DFT results

## SiH3 overlayer on tetragonal MoSi2(112) with Si termination, 1.24 nm² surface supercell
rev-vdW-DF2 results
remark: not checked against measurements
E_f per adsorbate at 7.3 nm⁻² (average, referenced to SiH4(g) and H2(g)): -0.43 eV
E_f per adsorbate at 9.7 nm⁻² (average, referenced to SiH4(g) and H2(g)): -0.18 eV

## acac/Mo(110), 1.12 nm² cell, acac: acetylacetonate
r²SCAN+rVV10//rev-vdW-DF2 results
remark: not checked against measurements; a forced packing, past saturation
average formation energy per adsorbate at a coverage of 4.5 nm⁻², relative to gas-phase CH4, H2O and H2: 4.21 eV

## atomic chlorine overlayer on the tungsten (110) surface, 1.14 nm² surface supercell
rev-vdW-DF2 results
mean formation energy per adsorbate at 0.9 per nm², against Cl2(g): -2.85 eV
mean formation energy per adsorbate at 3.5 per nm², against Cl2(g): -2.89 eV
mean formation energy per adsorbate at 5.3 per nm², against Cl2(g): -2.84 eV
mean formation energy per adsorbate at 7.0 per nm², against Cl2(g): -2.69 eV
mean formation energy per adsorbate at 8.8 per nm², against Cl2(g): -2.59 eV
mean formation energy per adsorbate at 10.5 per nm², against Cl2(g): -2.46 eV

## Cp-covered Rh(111), 1.57 nm² surface supercell
optB88-vdW//rev-vdW-DF2 results
remark: not checked against measurements; a forced packing, past saturation
E_f per adsorbate at 3.8 nm⁻² (average, referenced to CH4(g) and H2(g)): 4.83 eV